{"formula": "GaAs", "sg": "F-43m", "case": "As vacancy sitting at the As core of the perfect 60° dislocation, Burgers vector 1/2⟨110⟩, line along ⟨110⟩, glide plane (111), core structure: glide set, with a 5/7 ring and a single period, one defect per 16.0 Å of line", "xc": "r2SCAN", "remark": "not checked against measurements", "transition level above the bulk valence band (+1/-1, in the bulk) [eV]": 0.57, "transition level above the bulk valence band (-1/-3, in the bulk) [eV]": 0.81}
{"formula": "Ge", "sg": "Fd-3m", "case": "Co on Ge's site at the perfect screw dislocation, Burgers vector 1/2⟨110⟩, line along ⟨110⟩, core structure: glide set, reconstructed with a double period, one defect per 16.1 Å of line", "xc": "r2SCAN", "remark": "not checked against measurements", "transition level above the bulk valence band (0/-1, in the bulk) [eV]": 0.12, "transition level above the bulk valence band (-1/-2, in the bulk) [eV]": 0.24}
{"formula": "SiC", "sg": "F-43m", "case": "V substituting for Si at the C core of a 90° Shockley partial, Burgers vector 1/6⟨112⟩, line along ⟨110⟩, glide plane (111), core structure: glide set, with the double-period reconstruction, one defect per 12.3 Å of line", "xc": "r2SCAN", "remark": "not checked against measurements", "transition level above the bulk valence band (+1/0, at the core) [eV]": 0.70, "transition level above the bulk valence band (0/-1, at the core) [eV]": 1.64, "transition level above the bulk valence band (+1/0, in the bulk) [eV]": 1.07}
{"formula": "AlN", "sg": "P6_3mc", "case": "Mg interstitial at the perfect 1/3⟨11-20⟩(0001) screw dislocation, Burgers vector 1/3⟨11-20⟩, line along ⟨11-20⟩, core structure: shuffle set, in the middle of a six-membered ring, one defect per 12.4 Å of line", "xc": "r2SCAN", "remark": "not checked against measurements", "transition level above the bulk valence band (+2/+1, at the core) [eV]": 1.63, "transition level above the bulk valence band (+1/0, at the core) [eV]": 2.48, "transition level above the bulk valence band (0/-1, at the core) [eV]": 4.32, "transition level above the bulk valence band (+2/0, in the bulk) [eV]": 4.27, "transition level above the bulk valence band (0/-2, in the bulk) [eV]": 4.89}
{"formula": "Si", "sg": "Fd-3m", "case": "Ru_Si at the perfect screw dislocation, Burgers vector 1/2⟨110⟩, line along ⟨110⟩, core structure: glide set, reconstructed with a double period, one defect per 15.4 Å of line", "xc": "r2SCAN", "remark": "not checked against measurements", "transition level above the bulk valence band (0/-1, at the core) [eV]": 0.39, "transition level above the bulk valence band (-1/-2, at the core) [eV]": 0.50}
{"formula": "BAs", "sg": "F-43m", "case": "Cd_B substitutional defect at a 30° Shockley partial with B core, Burgers vector 1/6⟨112⟩, line along ⟨110⟩, glide plane (111), core structure: glide set, with its core atoms paired along the line, one defect per 13.5 Å of line", "xc": "HSE06 on r²SCAN geometries", "remark": "not checked against measurements; includes the potential of a charged line, which depends on the cell", "transition level above the bulk valence band (+1/0, at the core) [eV]": 0.24, "transition level above the bulk valence band (0/-1, at the core) [eV]": 0.72}
{"formula": "AlAs", "sg": "F-43m", "case": "interstitial Zn at the core of the 30° Shockley partial dislocation with Al core atoms, Burgers vector 1/6⟨112⟩, line along ⟨110⟩, glide plane (111), core structure: glide set, with its core atoms paired along the line, one defect per 16.1 Å of line", "xc": "HSE06 on r²SCAN geometries", "remark": "not checked against measurements; includes the potential of a charged line, which depends on the cell", "transition level above the bulk valence band (+2/+1, at the core) [eV]": 1.29, "transition level above the bulk valence band (+1/0, at the core) [eV]": 1.49}
{"formula": "GaP", "sg": "F-43m", "case": "interstitial Li at the core of the 90° Shockley partial dislocation with P core atoms, Burgers vector 1/6⟨112⟩, line along ⟨110⟩, glide plane (111), core structure: glide set, with the double-period reconstruction, one defect per 15.4 Å of line", "xc": "HSE06 on r²SCAN geometries", "remark": "not checked against measurements; includes the potential of a charged line, which depends on the cell", "transition level above the bulk valence band (+1/-1, at the core) [eV]": 0.97, "transition level above the bulk valence band (-1/-2, at the core) [eV]": 1.24, "transition level above the bulk valence band (-2/-3, at the core) [eV]": 1.30}